Computed values

SnGe3 (P3m1) by DFT-r2SCAN -> electronic DOS in a window of about ±0.2 eV centered on the Fermi energy 0.159 states/eV per atom
SrRhIrGe₂ (I4̄m2), biaxially strained by +0.5% in the (110) plane by DFT-PBEsol -> electronic DOS in a window of about ±0.2 eV centered on the Fermi energy 0.283 states/eV per atom, strain energy E_s 0.539 meV per atom, half-trace of the in-plane stress tensor (compression negative) 1.068 GPa
TiVFeCo (F4̄3m) by DFT-PBEsol -> electronic DOS in a window of about ±0.2 eV centered on the Fermi energy 0.959 states/eV per atom, average electron speed at the Fermi level 2.356 10⁵ m/s, spin polarization near the Fermi level 58.42 %, maximum site-projected spin moment 1.033 μ_B
Ba₂AgAuIn (Imm2), uniaxial strain ∥ [010]: +2.4% by DFT (LDA) -> electronic DOS in a window of about ±0.2 eV centered on the Fermi energy 0.691 states/eV per atom
Ti2Mo2Ru (I4/mmm), -2.4% uniaxial strain along [100] by DFT-r2SCAN -> electronic DOS in a window of about ±0.2 eV centered on the Fermi energy 0.477 states/eV per atom, strain energy E_s 11.37 meV per atom, uniaxial stress σ (positive in tension) -9.496 GPa
Hf₂W₇ (P3̄m1) by BEEF-vdW -> electronic DOS in a window of about ±0.2 eV centered on the Fermi energy 0.709 states/eV per atom
V5RuGe2 (P-4m2) by WC -> electronic DOS in a window of about ±0.2 eV centered on the Fermi energy 0.557 states/eV per atom
Zn₇Cu (Fmmm), biaxially strained by -4.5% in the (010) plane, cell otherwise fixed by DFT-r2SCAN (remark: doubtful: the k-mesh, or the interpolation on it, may be too coarse) -> electronic DOS in a window of about ±0.2 eV centered on the Fermi energy 0.259 states/eV per atom
Ru₆PtNi₂ (P3̄m1), lattice parameters set to Fe₆PtNi₂ values by DFT-HSE06 -> electronic DOS in a window of about ±0.2 eV centered on the Fermi energy 0.859 states/eV per atom
HgSnSe (P2₁/m), lattice parameters set to HgGeSe values by DFT-PBEsol -> electronic DOS in a window of about ±0.2 eV centered on the Fermi energy 0.239 states/eV per atom
Ni₇Cu₂ (C2/m) by DFT-HSE06 (remark: doubtful: the cell isn't fully relaxed) -> electronic DOS in a window of about ±0.2 eV centered on the Fermi energy 0.277 states/eV per atom, spin polarization near the Fermi level -21.47 %, maximum site-projected spin moment 0.986 μ_B
Fe₂CoNi (P4/mmm) by r2SCAN+SOC -> electronic DOS in a window of about ±0.2 eV centered on the Fermi energy 0.854 states/eV per atom, maximum site-projected spin moment 2.849 μ_B, largest orbital moment magnitude on any atom 0.066 μ_B